Calculated properties

revPBE predicts that ZnRh2O4 (space group Fd-3m, #227) has a hole mass (harmonic mean over directions) of 2.343 m_e.
vdW-DF-C09 gives InNbP2Br2 (space group P2/m) a volume of 24.3 Å³/atom.
RPBE gives BePbF4 (space group Pnma) a mean electron mass of 0.78 m_e.
DFT (PBEsol) predicts that Ga3SbS4 (space group I4/mmm, #139) (biaxial ε_∥ = -1.5%, (001) plane) (remark: doubtful) has a density of states within about 0.2 eV of the Fermi level of 0.457 states/eV per atom.
vdW-DF-C09 gives ScFeGe (space group P-62m, #189) a density of states within about 0.2 eV of the Fermi level of 0.715 states/eV per atom.
DFT-LDA predicts that ZnGeN2 (space group R3m) (remark: doubtful: it includes the strain energy of another functional's geometry) has an energy of formation of -0.31 eV/atom.
revPBE predicts that Al4P3As (space group Cm, #8) (-3.6% [010] uniaxial strain) has a hole mass (harmonic mean over directions) of 0.329 m_e.
GW (G0W0 from PBE) gives rhombohedral CsGeBr3 (space group R3m) a computed band gap of 1.22 eV.
DFT (PBE) gives NaAgTaNbO6 (space group R3, #146) (remark: doubtful) a hole mass (harmonic mean over directions) of 2.257 m_e.
rev-vdW-DF2 predicts that Li2AgAl (space group F-43m, #216) (in the Li2AgIn lattice) has a bulk modulus of 27 GPa.
PET-OMat-S (machine-learned potential) predicts that MgSiP2 (space group P3m1, #156) has an energy of formation of -0.23 eV/atom.
PBE+D4+U predicts that a sheet of ZnO (+1.5% biaxial strain in its plane) has an ionization energy of 4.68 eV.
HSE06@PBE gives TaSbO5 (space group I4mm) (at 2.5 GPa) a computed band gap of 3.75 eV.
DFT (PBEsol) predicts that Ti3O (space group P312) has an energy of formation of -1.49 eV/atom.
DFT (PBEsol) gives CsCl-type VMn an elastic constant C44 of 93.87 GPa, a Poisson's ratio (Hill average) of 0.292, a longitudinal speed of sound in a polycrystal of 7.525 km/s, a transverse speed of sound in a polycrystal of 4.075 km/s and an elastic Debye temperature of 601.3 K.
DFT (PBE) predicts that a 2D form of GeBi2Te4 (ε_yy = +1%, other strain components zero, y in-plane and ⊥ shortest lattice vector) has a computed band gap of 0.26 eV.
PBE+D3(BJ) gives PbSnO2 (space group P4mm) (+1% uniaxial strain along [001]) a lattice constant a of 3.914 Å, a lattice constant c of 4.907 Å, a density of 7.905 g/cm³, a mean distance to the nearest neighbour of 2.256 Å, a shortest distance from Sn to its first shell of neighbours of 2.221 Å and a longest distance from Sn to its first shell of neighbours of 2.221 Å.
r2SCAN+D3(BJ) gives Mo2SSe2Te (space group Cm, #8) (+1.2% [001] uniaxial strain) a mean electron mass of 0.61 m_e.
DFT (PBE) gives Ta2O5 (space group Pmmn, #59) (biaxial ε_∥ = -1.5%, (010) plane) a hole mass (harmonic mean over directions) of 2.216 m_e, an energy relative to the unstrained cell of 7.912 meV/atom and a mean in-plane stress, positive in tension of -6.562 GPa.
DFT-LDA gives Bi2FeAlO6 (space group R3, #146) (+1.5% (0001) biaxial strain, out-of-plane dimension fixed) (remark: doubtful) a mean electron mass of 4.13 m_e.
DFT (PBE) gives MgGeO3 (space group Cm) (+1.5% shear strain between [010] and [100]) a mean distance to the nearest neighbour of 1.846 Å, a shortest distance from O to its first shell of neighbours of 1.733 Å and a longest distance from O to its first shell of neighbours of 2.198 Å.
HSE06 hybrid DFT gives cubic perovskite KNiF3 a computed band gap of 6.24 eV. When it is measured, the band gap is 6.2 eV (cubic perovskite, approximate value).
DFT (PBEsol) gives Si2GeSn (space group R3m) (+0.8% uniaxial strain along [1-100]) (remark: without LO-TO splitting) a top optical phonon of 381 cm-1.
GW (G0W0 from PBE) gives MgZnSSe (space group P3m1) a computed band gap of 2.96 eV.
DFT-LDA predicts that Ge2BiSbTe5 (space group R3m, #160) (remark: doubtful: it includes the strain energy of another functional's geometry) has an energy of formation of -0.11 eV/atom.
PET-MAD-S 1.6 (machine-learned potential) gives Zr5Al2C3 (space group R-3m, #166) (biaxial ε_∥ = -1.6%, (11-20) plane) a volume of 16.2 Å³/atom.
optB88-vdW predicts that TaAl3 (space group I4/mmm, #139) has a volume of 16.0 Å³/atom.
DFT (PBEsol) gives BaSrHf2O6 (space group P4/mmm, #123) a mean electron mass of 0.47 m_e.
PBE+D3(BJ) gives WS3 (space group P-421m, #113) (2 GPa) (remark: doubtful: the gap is so narrow that the bands may be inverted) a hole mass (harmonic mean over directions) of 0.671 m_e.
rev-vdW-DF2 predicts that NbPBr (space group P-6m2, #187) (in the NbPCl lattice) has a density of states within about 0.2 eV of the Fermi level of 0.377 states/eV per atom.
DFT (PBEsol) gives Lu2S3 (space group R-3c) (+2% uniaxial strain along [11-20]) a mean transverse strain of -0.723 %.
DFT (PBEsol) predicts that CuZnSSe (space group P3m1, #156) (biaxial ε_∥ = -1%, (10-10) plane) has a density of states within about 0.2 eV of the Fermi level of 0.474 states/eV per atom and a mean Fermi velocity of 3.965 10⁵ m/s.